MgLa2Ni4Sb3 (P-4m2), neutral La vacancy, 30-atom cell by TM -> DOS near EF (about ±0.4 eV) 0.618 states/eV per atom
RuAsSe (P2₁/c, monoclinic), (0 1 0)-oriented surface, 9.1 Å thick film by DFT (r2SCAN) -> ⟨dNN⟩ 2.391 Å, slab thickness d between the centres of the outermost atoms 7.737 Å, shortest nearest-neighbor distance 2.312 Å
InPdTiMg (P4mm, tetragonal), Ti_In× defect, periodic cell with 32 atoms by hybrid DFT (HSE06) -> DOS near EF (about ±0.4 eV) 0.535 states/eV per atom
Sc4BiTe3 (I4/mmm), In substituting for Bi, 1 in 4 by DFT (r2SCAN) -> lattice constant a 5.909 Å, cell parameter along the c axis 11.83 Å, avg. dopant–NN distance (6 neighbors) 2.865 Å, change in cell volume per atom -0.300 %
BiGa₃Pt₄Sr₂ (C222, orthorhombic), Sn_Ga defect (4-fold site), 1 in every 9 substituted by OFR2 -> DOS near EF (about ±0.4 eV) 0.426 states/eV per atom
ScCuIn (P31m), neutral In-on-Sc antisite, 27-atom cell by r2SCAN+SOC -> DOS near EF (about ±0.4 eV) 0.411 states/eV per atom
AgBaSi, (11-20) slab, approximately 11 Å thick, indexed in the unit cell of the ordered structure by DFT-PBEsol -> E_vac − EF 3.22 eV
CuNiCoTi (F-43m, cubic), Pt_Ni defect, 1 in every 8 substituted by HSEsol -> DOS near EF (about ±0.4 eV) 0.327 states/eV per atom
AgMnO₄ (silver permanganate) (P2₁/c, monoclinic), (0 1 0)-oriented surface, 4.2 Å thick film by hybrid DFT (HSE06) -> theoretical energy gap 2.72 eV
Nb₃TaP₄ (P1, triclinic), V_P× defect (site 3 of 5), 32-site supercell, all Δμ = 0 relative to the elemental phases by DFT (r2SCAN) -> E_form 4.45 eV
CaAlSiN3 (P21), (100) surface, 14.7 Å film by hybrid DFT (HSE06) -> theoretical lowest direct bandgap 3.391 eV; vs measured: bulk CaAlSiN3 (Cmc21): optical gap = 5.3 eV (powder, absorption edge, approximate, diffuse reflection)
Zn₂BaSb₂, (100) slab, slab thickness of about 13 Å, indexed in the ordered cell, Zn atoms nearest the surface replaced with Cu by DFT (r2SCAN) -> E_vac − EF 3.93 eV
AuTiZr₂ (P4/mmm, tetragonal) by PET-OMAD-S (machine-learned potential) -> elastic constant C44 64.35 GPa, ν_VRH 0.345, longitudinal wave velocity of the polycrystalline aggregate 4.202 km s⁻¹, transverse wave speed cT in a polycrystalline solid 2.041 km s⁻¹, elastic-constant Debye temperature TD 254.3 K
β-tellurium trioxide, (10-10)-oriented surface, 4.3 Å thick film by DFT-PBEsol (remark: doubtful: the cells may differ in a second way, such as a distortion that only some of them made, so their differences needn't come from the stated change) -> ionisation energy 8.91 eV
NbCrN (P4/nmm), (110) surface, 4.2 Å film by hybrid DFT (HSE06) -> theoretical energy gap 0.00 eV
Ru₅Nb₂Ta (Pbam, orthorhombic), (1 0 0)-oriented surface, 13.5 Å thick film by BEEF-vdW -> E_vac − EF 4.37 eV